{"formula": "ordered In₀.₂₅Al₀.₇₅P", "sg": "#215", "case": "Ca-on-In substitution (Ca_In), an ordered alloy", "xc": "r²SCAN", "unpaired-spin count for q = 0": 1, "unpaired-spin count for q = -1": 0.0}